rSCAN run on NaTl-type LiCd(111) (Fd-3m, #227), film thickness 15.3 Å finished: WF = 3.98 eV
rVV10 run on GeSb2SeTe3 (R3m, #160) finished: hole eff. mass (directional harmonic avg.) = 0.181 m_e